DFT results

Within PBE0, a pair made of antisite N on the B sublattice and substitutional C on the B site in h-boron nitride is found to have a (2+/+) thermodynamic transition level above the valence band edge of 0.98 eV, a (+/0) thermodynamic transition level above the valence band edge of 3.18 eV and a (0/-) thermodynamic transition level above the valence band edge of 4.89 eV.

Within r2SCAN, the NbRh(101) surface in No. 123 (top layer NbRh, then NbRh) is found to have a direction-averaged surface stress (tensile positive) of 2.0 N/m.